Calculated properties

ScRhAs in P$\bar{6}$2m by HSE03 -> DOS within ~0.2 eV of E$_{F}$ 0.559 states/eV per atom
TiPd in P4/mmm by SCAN+rVV10 -> DOS within ~0.2 eV of E$_{F}$ 1.107 states/eV per atom, average Fermi velocity 3.812 10⁵ m/s
MgCu$_{3}$Zn$_{2}$ in P6$_{3}$/mmc, (10$\bar{1}$0) face, 3.6 Å film by HSE (remark: doubtful) -> DOS within ~0.2 eV of E$_{F}$ 0.271 states/eV per atom
Nb$_{2}$Fe in I4/mcm, (100) face, 12.0 Å film by LDA -> DOS within ~0.2 eV of E$_{F}$ 1.165 states/eV per atom
HfTiNi2, (11-20) film, about 8 Å thick (on the ordered crystal's own axes), with Pt for the outermost Ni by optB88-vdW -> DOS within ~0.2 eV of E$_{F}$ 0.913 states/eV per atom
LaAg$_{2}$Zn$_{2}$, (100)-cut slab, about 8 Å thick (on the ordered crystal's own axes) by SOGGA -> DOS within ~0.2 eV of E$_{F}$ 0.598 states/eV per atom
Ti2MoSb in P4/mmm, (110) surface, 7.2 Å film by GGA-PBEsol -> DOS within ~0.2 eV of E$_{F}$ 0.964 states/eV per atom
TaMo$_{2}$S$_{6}$ in Cm by HSE06+D3(BJ) -> DOS within ~0.2 eV of E$_{F}$ 0.201 states/eV per atom
TmAuSn in F$\bar{4}$3m, (110) face, 4.7 Å film by GGA-PBEsol -> DOS within ~0.2 eV of E$_{F}$ 3.672 states/eV per atom, electron spin polarization in an energy window around E$_{F}$ -78.32 %, largest local magnetic moment (spin contribution) 1.278 Bohr magnetons
VW$_{2}$Si$_{6}$ in I4/mmm, (110) face, 4.5 Å film by r²SCAN+SOC -> DOS within ~0.2 eV of E$_{F}$ 0.733 states/eV per atom
Ta$_{7}$Nb in I4/mmm, (100) face, 7.0 Å film by LDA (remark: doubtful) -> DOS within ~0.2 eV of E$_{F}$ 1.240 states/eV per atom
LaScTiIr$_{2}$ in I$\bar{4}$m2 by OFR2 -> DOS within ~0.2 eV of E$_{F}$ 0.967 states/eV per atom